## baddeleyite-type HfO2, defect pair of N incorporated on the O sublattice and Y incorporated on the Hf sublattice (NO–YHf), charge +3, spin 1/2, on the O site with 3 Hf at a mean 2.08 Å, about C1 symmetry, nucleus: Hf with 7 O at 2.03 to 2.49 Å, 3.41 Å from the atom with the most spin
HSE06 hybrid DFT results
atomic spin population (Voronoi partitioning): 0.006 electrons
l = 1 component of the spin population in the atom's PAW sphere: 0.001 electrons
d-orbital spin population in the atom's PAW sphere: 0.004 electrons